First-principles data

With DFT (PBE), we obtain for ordered PbS$_{0.5}$Se$_{0.5}$ (R$\bar{3}$m) (+1.2% biaxial strain in the (10-10) plane) an E(ε) − E(0) of 2.128 meV per atom and a mean in-plane stress σ$_{∥}$ (positive = tensile) of 0.988 GPa.